Calculated properties

Nb4AlC2 (R-3m) by hybrid DFT (HSE06) -> E<sub>form</sub> -0.61 eV/atom